DFT results

Calculations on orthorhombic Ti-Cr compound Ti5Cr (Cmmm) with PBEsol yield an average volume per atom of 15.6 Å³ per atom.
With rVV10, we obtain for monoclinic C10H4F3NO2S (P21/c) (pressure: 8 GPa) (remark: doubtful) an electron effective mass of 7.65 m₀.
Calculations on monoclinic Nb-Ni compound NbNi5 (C2/m) with r2SCAN yield a density ρ of 9.293 g/cm³, a mean NN distance of 2.488 Å, a unit-cell parameter a of 8.067 Å, a unit-cell edge length b of 3.551 Å, a cell parameter along the c axis of 5.101 Å and a conventional unit cell angle β of 109.1 °.
With BEEF-vdW, we obtain for tetragonal NbO (niobium(II) oxide) (I-4m2) a density of states within about 0.4 eV of the Fermi energy of 0.684 states/eV per atom.
With PET-MAD-S 1.6+D3(BJ) (machine-learned potential), we obtain for hexagonal BiSF (P63mc) (lattice parameters set to BiSeF values) a G_H of 11.42 GPa, a polycrystalline Young's modulus (Hill) of 28.39 GPa, an elastic tensor component C11 of 89.89 GPa, an elastic tensor component C12 of 29.31 GPa, an elastic tensor component C13 of 12.99 GPa and an elastic tensor component C33 of 5.47 GPa.
With r2SCAN, we obtain for hexagonal hafnium aluminum carbide Hf4AlC3 (P63/mmc) (+1% biaxial strain parallel to (11-20)) a relative change in the (11-20) interplanar spacing of -0.423 %.
With r2SCAN, we obtain for hexagonal Ti3Co3GeSi2 (P-6) (-1.5% [0001] uniaxial strain) a unit-cell parameter a of 6.067 Å, a cell parameter along the c axis of 3.640 Å, a density ρ of 6.428 g/cm³, a mean NN distance of 2.404 Å, a d_min(Si–first shell) of 2.322 Å and a d_max from Si to its first coordination shell of 2.595 Å.
Calculations on monoclinic Zn2Si2Bi3Sb (C2) with LDA yield a theoretical VBM–CBM gap of 0.00 eV.
With PBEsol, we obtain for tetragonal zinc iron sulfide Zn3FeS4 (I-42m) an elastic tensor component C13 of 66.22 GPa, an elastic tensor component C33 of 101.6 GPa, an elastic tensor component C44 of 44.02 GPa, a largest on-site spin moment of 3.152 μB, a Voigt-Reuss-Hill Poisson ratio ν_VRH of 0.326 and an isotropic aggregate V_P of 5.366 km s⁻¹.
With HISS, we obtain for rhombohedral niobium molybdenum sulfide NbMoS4 (R3m) (+4.5% shear deformation between [11-20] and [1-100]) a theoretical VBM–CBM gap of 0.00 eV.
With SCAN, we obtain for trigonal Zr3SSe2Te3 (P3m1) (lattice parameters set to Pt3SSe2Te3 values) a density of states within about 0.2 eV of the Fermi energy of 0.223 states/eV per atom.
Calculations on trigonal HfTa2S2Se4 (P3m1) with TASK yield a theoretical VBM–CBM gap of 0.00 eV.
Calculations on tetragonal La-Au-Ag compound LaAuAg (I4mm) (lattice parameters set to HfAuAg values) with PBEsol+U yield a density of states within about 0.2 eV of the Fermi energy of 0.421 states/eV per atom and an average Fermi velocity of 6.744 10⁵ m/s.
Calculations on monoclinic Co-Ni-Cu compound Co2NiCu (P21/m) with HSE06 yield a theoretical VBM–CBM gap of 0.00 eV.
With HSE06, we obtain for orthorhombic niobium molybdenum titanium oxide NbMoTi2O8 (C222) (-4.5% biaxial strain parallel to (001)) a net magnetization of 0.25 μ_B/atom.
Calculations on monoclinic Ba2InSbP (P21/m) (pressure: 1 GPa) with r2SCAN yield a theoretical VBM–CBM gap of 0.00 eV.